Formula  Space group  Functional  Result
C13H16O3  P2_1  r²SCAN+rVV10  hole mass 2° off the c-axis 12 m₀; hole effective mass along the b axis 16 m₀; valence-band hole effective mass at an angle of 2° to the reciprocal axis a* 18 m₀
AgMgAlCl6  P-31c  DFT-r2SCAN  effective hole mass parallel to the ab plane 1.7 m₀; hole effective mass along the c axis 1.1 m₀
Ag3HBr4  P2_1  r²SCAN+rVV10  hole mass 6° off [101] 0.89 m₀; hole effective mass along the b axis 1.1 m₀; hole mass 11° off [10−1] 4.1 m₀
Sr3YCoO6  R-3c  r²SCAN+U  effective hole mass parallel to the ab plane 2.8 m₀; hole effective mass along the c axis 2.8 m₀
Ca4EuO(BO3)3  Cm  DFT-r2SCAN  hole effective mass along the c axis 1.5 m₀
KNaMgO2  C2/c  DFT-r2SCAN  hole effective mass along the b axis 4.9 m₀; hole band mass in a direction inclined at 8° to [100] 5.9 m₀; hole effective mass at 8° from the normal to the ab plane 8.2 m₀
Ag2Hg2US6  C2/m  r²SCAN+rVV10  hole effective mass along the b axis 0.39 m₀; valence-band hole effective mass at an angle of 3° to the reciprocal axis a* 1.5 m₀; hole mass 3° off the c-axis 5.2 m₀
Rb2MgSnS4  I-4  r²SCAN+rVV10  effective hole mass parallel to the ab plane 2.4 m₀; hole effective mass along the c axis 1.0 m₀
C18H11BrCl2N2O  P-1  r²SCAN+rVV10  m*_h (∥ [1−10]) 8.5 m₀; hole mass 6° off [110] 14 m₀
C22H30MgO10  P-1  r²SCAN+rVV10  hole effective mass at 12° from the b axis 6.7 m₀; valence-band hole effective mass at an angle of 17° to the reciprocal axis a* 30 m₀; hole effective mass at 15° from the normal to the ab plane 46 m₀
K4IrO5  I4  DFT-r2SCAN  effective hole mass parallel to the ab plane 38 m₀; hole effective mass along the c axis 17 m₀
KNa2NiO2  I4/mmm  DFT-r2SCAN  effective hole mass parallel to the ab plane 11 m₀; hole effective mass along the c axis 6.8 m₀